Simulation summary

With r2SCAN, we obtain for Pb₂H₂O₂ClBr (space group #156) (remark: without LO-TO splitting) a top zone-centre optical mode of 3727 cm⁻¹.